{"compound": "B4 zinc oxide", "system": "N–Cu defect pair (N_{O}–Cu_{Zn}), charge -1, spin 1/2, about C3v symmetry, nucleus: Zn with 1 N at 1.92 Å and 3 O at 2.01 to 2.03 Å, 3.09 Å from the atom with the most spin, mean of 3 alike", "method": "DFT-HSE06", "⁶⁷Zn quadrupolar coupling constant C_Q [MHz]": -24.6, "asymmetry of the EFG tensor": 0.26, "local spin population from Voronoi analysis [electrons]": 0.007, "PAW-sphere s spin population of the atom [electrons]": -0.001, "N_d↑ − N_d↓ in the atom's PAW sphere [electrons]": 0.005}
{"compound": "alpha-aluminum oxide", "system": "Zn–Zn defect pair (Zn_{Al}–Zn_{Al}), charge -1, spin 1/2, about C1 symmetry, nucleus: Zn with 6 O at 1.92 to 2.16 Å, part of the defect, 2.08 Å from the atom with the most spin", "method": "DD-PBE0 on HSE06 geometries", "remark": "HSE06, which gave the structure, may spread the hole too far", "⁶⁷Zn quadrupolar coupling constant C_Q [MHz]": 20.7, "local spin population from Voronoi analysis [electrons]": 0.064}